TaW4Mo (space group P-3m1, No. 164) by r²SCAN+D3(BJ)-ATM+SOC → E_form -0.07 eV atom⁻¹
Pt2Pd5Al (space group Pbam, No. 55), neutral Al vacancy, 32-atom cell, from the pure elements by PET-OMAD-S (machine-learned potential) → ΔEf 3.96 eV
PdAu4In, (100) film, about 9 Å thick (on the ordered crystal's own axes), with Ag for the outermost Au by HSE06 → calculated band gap Eg 0.00 eV
Co5Pd4Ni (space group P3m1), Pt substituting for Co (site 3 of 5), 5% Pt by BEEF-vdW → DOS near EF (about ±0.4 eV) 1.101 states/eV per atom, spin polarization ratio near the Fermi energy -69.99 %, net μ_spin per cell 42.6 μB, largest on-site spin moment 1.951 μB
MoNiCu2 (space group P4mm, No. 99) by r²SCAN → atomic volume 12.2 Å^3/atom
L12 Ni3Ge (space group Pm-3m), Sb substituting for Ni, 4.17% Sb by LDA → DOS near EF (about ±0.4 eV) 0.640 states/eV per atom
Sb4Te3 (space group R-3m, No. 166), Fe on the Sb site (site 2 of 4), 1 in 32 by r²SCAN (remark: doubtful: the moment doesn't fit the electron count, so bands are partly filled on this k-mesh) → net μ_spin per cell 3.957 μB, largest on-site spin moment 3.413 μB
Sr2AsI (space group R-3m, No. 166), (11-20)-oriented surface, 13.7 Å film by EV93 → VBM depth below vacuum 3.21 eV